First-principles data

Formula	Space group	System	Theory	Remark	Result
alpha-Si3N4	P31c	Pt on Si's site, on the 6c site with 4 N neighbours at a mean 1.74 Å	r²SCAN with HSE06 band edges	spin-orbit coupling matters here, and is left out; less sure for a partly filled d or f shell; the host's gap may be too narrow	trap level E_t − E_v (-/2-) 3.79 eV; trap depth E_c − E_t (-/2-) 2.34 eV
wurtzite AlN	-	V_N-C_N pair, charge +3, spin 1/2, about Cs symmetry, nucleus: C with 4 Al at 1.89 to 2.08 Å, part of the defect and with the most spin	hybrid DFT (HSE06)	-	¹³C hyperfine A-tensor eigenvalue closest to zero -28.6 MHz; intermediate-magnitude principal value of the ¹³C hyperfine tensor -33.4 MHz; largest-magnitude principal value of the ¹³C hyperfine tensor 136 MHz; core contribution to A_iso(¹³C) -64.8 MHz
4H-SiC	P6_3mc	H_i-Cl_C pair, 4H polytype, charge 0, Cs symmetry, local vibrational mode: the highest of 3, mainly a stretch of Si-H	RPBE at r²SCAN's lattice	-	harmonic vibrational frequency 2141 cm⁻¹
single gas-phase pair of neutral Ge and Y atoms	-	pair potential normalized to the Coulomb repulsion of the bare nuclei, lowest electronic state obtained	scalar-relativistic r²SCAN	not checked against measurements	screening function at an interatomic distance of 0.7 Å 0.0236; screening function at an interatomic distance of 0.8 Å 0.0161; screening function at an interatomic distance of 0.9 Å 0.0114; screening function at an interatomic distance of 1 Å 0.00828; screening function at an interatomic distance of 1.1 Å 0.00601; screening function at an interatomic distance of 1.2 Å 0.00433
clean TiN (100) facet	-	tricarbonyl(2,3-dimethylbutadiene)ruthenium adsorbed on a full inhibitor layer of butylphosphonic acid (bound by BuPO3H2 → PC4H10O3* + ½ H2; 5.6 per nm²), less one molecule per cell,, A = 1.78 nm², P = 10 Pa	transition-state theory on optB88-vdW//r²SCAN+rVV10	not checked against measurements; its electronic state is in doubt; with estimated vibrations	log10 of the equilibrium fractional coverage by the intact molecule at 250 °C, ignoring reactions -8.2
InGaZnO4 (amorphous)	-	Ga atom (with a share of the trapped electrons; neighbours O at 1.91 and 1.98 Å; nearest metal Zn at 2.57 Å; 2.39 Å from the defect) at an O vacancy holding one H (charge -1; as H on metal; the missing O was bonded to 3 In and 1 Ga; nearest metals In at 2.1 Å, In at 2.3 Å, Ga at 2.4 Å, In at 2.6 Å and Ga at 3.7 Å)	HSE06 ΔSCF on r²SCAN geometries	not checked against measurements; a learned potential made the glass; metals trap two of the electrons, and in HSE06 such forms are almost never as stable as charge +1; without the cell's charged background, about 0.2 eV higher per unit of positive charge	Ga 2p core-level binding energy shift relative to the Ga average in the defect-free film -0.05 eV
reaction of H3PO4 with SiF3–OSi(OH)2F (model compound for SiO2) that cleaves the Si–O linkage in aqueous solution	-	1 M etchant, 3 more waters treated explicitly, associative channel	PBE0-D3(BJ)/SMD//B3LYP-D4	this method missed its lab check; the change with temperature is unreliable	log10(k_Eyring/s⁻¹) per bond at 80 °C with 1 mol/L etchant 5.2; log10(k_Eyring/s⁻¹) per bond at 160 °C with 1 mol/L etchant 4.4
gas-phase dissociative ionization e⁻ + iPrOH → CH3CH(CH2)OH + H⁺ + 2 e⁻	-	parent molecule: isopropanol	B2GP-PLYP-D3(BJ)//ωB97X-D3(BJ)	this method's mean absolute error is over its lab check's limit	0 K thermochemical threshold energy 17.82 eV